Computed values

1. Pd2Ni3 in R-3m: PBEsol bulk modulus 212 GPa